DFT results

Task: estimate the rev-vdW-DF2 result for the elementary step CH3CH2CH2* + * → CH3CHCH2* + H* on Ru(0001) (remark: not checked against measurements).
Answer: ΔE_rxn (species adsorbed separately) -0.52 eV